According to rVV10+U, Sr2CoO3H (Immm) has a net magnetization of 0.29 Bohr magnetons per atom.